formula & space group & case & theory & remark & gallium-69 contact hyperfine constant [MHz] & axial hyperfine coupling constant b of ⁶⁹Ga (with A∥ = a + 2b) [MHz] \\
\hline
gallium arsenide & - & Be-vacancy pair ($\mathrm{Be_{Ga}}$–$\mathrm{V_{As}}$), charge -1, spin 1/2, about Cs symmetry, nucleus: Ga with 3 As at 2.51 to 2.64 Å and 1 Ga at 2.85 Å, 3.55 Å from the atom with the most spin, mean of 2 alike & HSE06 & this charge is never the stable one; the isotropic part lacks core polarization & 225 & 8.69 \\
wurtzite GaN & P63mc & interstitial Mo, charge +2, spin 1, about Cs symmetry, nucleus: Ga with 3 N at 1.81 to 2.07 Å, 1 Mo at 2.31 Å and 1 Ga at 2.73 Å, 2.31 Å from the atom with the most spin & HSE06 & the isotropic part lacks core polarization & -109 & -1.56 \\
β-Ga2O3 & C2/m & Ti on Ga's site next to Zn on Ga's site, charge +1, spin 1/2, on the Ga site with 4 O at a mean 1.84 Å and the Ga site with 6 O at a mean 2.00 Å, about C1 symmetry, nucleus: Ga with 6 O at 1.93 to 2.07 Å, 2.04 Å from the atom with the most spin & PBEsol on HSE06 geometries & the isotropic part lacks core polarization & -42.3 & -0.18 \\